Simulation summary

RPBE//r²SCAN+rVV10 gives the reaction SiH4(g) + Cl* → H* + SiH3Cl(g) (exchange with a surface group; the two bonds swap partners) at a surface Si atom on Cl-covered Si(001)-2×1 (2.36 nm² cell) (remark: not checked against measurements) an activation energy from the adsorbed state of 2.05 eV, an energy of the transition state above the separated reactants of 2.13 eV and a reverse activation energy from the adsorbed products of 1.29 eV. r²SCAN+rVV10 gives the etch step (*CH2)2(*O)SiF + CH3F(g) → (*CH2)(*O)SiF2 + *CH2(CH3) (CH3F breaking the Si-C back bond; CH2 in place of two of the site's O neighbours) on α-cristobalite SiO2(101) with 4.9 ≡Si-OH per nm² (one OH per surface Si bearing it) (1.63 nm^2 surface supercell) (remark: this method missed its lab check on barriers) an activation energy from the adsorbed state of 3.44 eV, a ΔE_TS (relative to the separated reactants) of 3.01 eV and an activation energy of the reverse reaction of 1.85 eV. ωB97M-V//r²SCAN+rVV10 predicts that the reaction Si-H* + SiH2Cl2 → Si-SiH2Cl* + HCl (ligand exchange on a hydrogen-ended surface) on Si0.5Ge0.5(100)-(2×1) slab whose dimer atoms each carry one H (periodic surface cell, 1.22 nm²) (remark: not checked against measurements; one random arrangement of the alloy) has an activation energy from the adsorbed state of 2.10 eV, an energy of the transition state above the separated reactants of 1.74 eV, a reverse activation energy from the adsorbed products of 1.32 eV and an overall energy barrier including desorption (largest rise from any state to a later one) of 2.10 eV. rev-vdW-DF2//r²SCAN+rVV10 gives the reaction N-H* + Sn(NMe2)4 → N-Sn(NMe2)3* + HNMe2 (first ligand exchange) on beta-Si3N4 (0001) surface, 6.0 NH2/nm² + 6.0 NH/nm² (periodic surface cell, 1.50 nm²) (remark: r2SCAN+rVV10 missed its lab check on barriers; a higher saddle may lie on the way) an activation energy from the adsorbed state of 1.05 eV, an energy of the transition state above the separated reactants of 0.26 eV and a reverse activation energy from the adsorbed products of 0.35 eV.